Calculated properties

When an isolated pair of neutral B and Pd atoms (lowest electronic state found, head-on collision, by centre-of-mass energy) is calculated with scalar-relativistic MP2 (remark: not checked against measurements; less sure, as one determinant describes the pair poorly), the r<sub>min</sub> at 100 eV is 0.786 Å.

When the reaction AsH3(g) → AsH2* + H* (dissociative adsorption) at the two atoms of one dimer (bare As and bare As) on clean GaAs(001)-c(4×4)β (the dimer is the middle one of its block, 1.28 nm² cell) is calculated with HSE06-D3(BJ)//r2SCAN+rVV10 (remark: not checked against measurements; other bonds change too), the overall reaction energy, from the separated reactants to the product is 0.78 eV.

We ran r²SCAN on an O atom (bonded to 1 Ga and 2 Zn; 3.95 Å from the defect) at an O vacancy (charge +2; the missing O was bonded to 1 In and 2 Ga; nearest metals In at 2.0 Å, Ga at 2.7 Å, Ga at 3.0 Å, Ga at 3.2 Å and Ga at 3.7 Å) in amorphous InGaZnO4 of low density (4.75 g/cm³) (remark: such values missed their lab check; a learned potential made the glass; includes a lasting rearrangement of the glass) and found that its ¹⁷O quadrupole coupling C_Q (eQV_zz/h) is 3.99 MHz and its EFG asymmetry parameter η is 0.47.

When the gas-phase silylation InCp + SiH4 → In(SiH3) + CpH is calculated with transition-state theory with Eckart tunneling on PBE0-D3(BJ)//ωB97X-D3(BJ) (remark: not checked against measurements), the log10 of the bimolecular rate constant in cm³/(molecule·s) at 100 °C (high-pressure limit) is -35.6, the log10 of the bimolecular rate constant in cm³/(molecule·s) at 200 °C (high-pressure limit) is -30.7, the log10 of the bimolecular rate constant in cm³/(molecule·s) at 300 °C (high-pressure limit) is -27.4 and the log10 of the bimolecular rate constant in cm³/(molecule·s) at 400 °C (high-pressure limit) is -25.0.

We ran r2SCAN ΔSCF on r2SCAN+rVV10 geometries on an O atom (bonded to C, and to Mg of the surface; O-C 1.24 Å, O-surface Mg 2.10 Å) of intact adsorbed W(CO)6 on clean MgO(100) slab (coverage 0.71 per nm²) (remark: its lab check passed, but had no case like this) and found that its E<sub>B</sub>(O 1s) (adsorbate-free surface E<sub>vac</sub> = 0, calibrated to one experimental line) is 535.80 eV, its E<sub>B</sub>(O 1s) − E<sub>B</sub>(substrate O 1s) is 1.93 eV, its initial-state component of the O 1s binding energy shift with respect to the substrate line is 1.97 eV and its O 1s XPS shift due to final-state effects, measured from the substrate's own peak is -0.04 eV.

We ran PBEsol on the band of the Ge-Si stretch of SiH3 bonded to Ge (mixed with the motion of the slab's own bonds; one mode per cell) at the reacting site after the step SiH4(g) → SiH3* + H* (at neighbouring atoms of two dimers in one row (bare Ge and bare Ge)) on silicon (001) (clean, 2x1 reconstruction) (2.4 nm² cell) (remark: the product may have lower forms) and found that its harmonic frequency ω is 343 cm⁻¹.

We ran HSE06 on a vacancy of Ge in diamond-cubic Ge [Fd-3m] (at the measured lattice, charge -1, spin 1/2, about Cs symmetry, nucleus: Ge with 4 Ge at 2.45 to 2.49 Å, 2.49 Å from the atom with the most spin) (remark: probably depends on the cell's size; sensitive to the k-mesh; the isotropic part lacks core polarization) and found that its ⁷³Ge A-tensor principal component with the smallest absolute value is -6.85 MHz, its ⁷³Ge A-tensor principal component (second largest in magnitude) is -7.64 MHz and its principal component of A(⁷³Ge) with the largest absolute value is -11.8 MHz.

We ran HSE06 on Al replacing La in hexagonal La<sub>2</sub>O<sub>3</sub> (charge +1, spin 1/2, about Cs symmetry, nucleus: La with 7 O at 2.35 to 2.74 Å, 2.74 Å from the atom with the most spin, mean of 2 alike) and found that its site spin magnetisation (Voronoi-cell integration) is -0.005 electrons, its p-projected spin magnetization within the atom's PAW sphere is -0.001 electrons and its d-orbital spin population in the atom's PAW sphere is -0.002 electrons.